DFT results

[HSE06-D3(BJ)//r2SCAN+rVV10] a-SiO2 with F at an areal density of 4.1 × 10¹⁴ cm⁻², etch step (*O)SiF3 + *Si-F → *O-*Si + SiF4(g), where the two that stay were already bonded before the step (SiF4 leaving, with a neighbour's F; once the site has reacted with 1 HF), reaction site: Si, initial bonds to F: 1.56, 1.57 and 1.57 Å, to O: 1.61 Å, bond broken: 1.61 Å, cell area: 1.45 nm² (remark: one edge is a state of the slab's back; one patch of a glass that a learned potential made; one site of one small amorphous model; the saddle covers only part of the step; the saddle may be that of another motion; the surface is metastable, as it has a lower form): theoretical gap between the highest occupied and lowest unoccupied levels of the thin slab at the TS, including surface states = 6.77 eV
[HSE06-D3(BJ)//r2SCAN+rVV10] (100) surface of Si0.5Ge0.5 in the 2×1 reconstruction with one H at each end of every dimer, etch step (*GeH)(*Si)2Si(OH) + H2O(g) + H2O(g) → (*GeH)(*Si)Si(OH)2 + *SiH + H2O(g) (H2O breaking the Si-Si back bond, with a second H2O as the proton's relay), central Si, starting bonds to O/Si/Si/Ge = 1.66/2.35/2.36/2.47 Å, dissociation of the 2.36 Å bond, 1.22 nm² per cell (remark: its k-points omit Γ, so the gap may be too wide; one random arrangement of the alloy): theoretical pre-reaction bandgap of the thin slab with surface states = 2.01 eV, slab valence band maximum (VBM) including surface states, relative to vacuum, before reaction = -5.20 eV, position of the slab's lowest empty level prior to reaction, with the vacuum level set to zero = -3.19 eV, theoretical gap between the highest occupied and lowest unoccupied levels of the thin slab at the TS, including surface states = 1.88 eV, theoretical band gap Eg of the thin slab after reaction (surface states included, any gas-phase product removed) = 2.14 eV, E_HOMO − E_vac of the slab (after the step, any gaseous product desorbed) = -5.20 eV
[HSE06-D3(BJ)//r2SCAN+rVV10] Si(111):OH (one OH bound to each first-layer Si), etch step (*Si)3Si(OH) + HF(g) + HF(g) → (*Si)2SiF(OH) + *SiH + HF(g) (HF breaking the Si-Si back bond, with a second HF as the proton's relay), periodic slab with a lateral area of 1.15 nm² (remark: its k-points omit Γ, so the gap may be too wide): theoretical pre-reaction bandgap of the thin slab with surface states = 1.74 eV, slab valence band maximum (VBM) including surface states, relative to vacuum, before reaction = -4.91 eV, position of the slab's lowest empty level prior to reaction, with the vacuum level set to zero = -3.17 eV, theoretical band gap Eg of the thin slab after reaction (surface states included, any gas-phase product removed) = 1.82 eV, E_HOMO − E_vac of the slab (after the step, any gaseous product desorbed) = -5.28 eV, vacuum-aligned lowest unoccupied level of the product slab, free of gaseous products = -3.46 eV
[HSE06-D3(BJ)//r2SCAN+rVV10] (0001) surface of β-Si3N4 covered with OH (6.0 nm⁻²) and NH (6.0 nm⁻²), reaction O-H* + Si2Cl6 → O-Si(SiCl3)Cl2* + HCl (first ligand exchange; SiCl3 = trichlorosilyl), periodic cell with a 1.50 nm² cross section (remark: one edge is a state of the slab's back): theoretical pre-reaction bandgap of the thin slab with surface states included = 5.01 eV, highest occupied orbital energy E_HOMO of the unreacted slab (vacuum level at zero) = -7.26 eV, slab ε_LUMO referenced to the vacuum level (before reaction) = -2.25 eV, theoretical thin-slab Eg including surface states after reaction and desorption of any gaseous byproduct = 5.00 eV, energy of the slab's highest occupied state with respect to vacuum after reaction and desorption of any gaseous byproduct = -7.14 eV, lowest unoccupied energy level of the product slab with respect to vacuum, without any gaseous by-product = -2.14 eV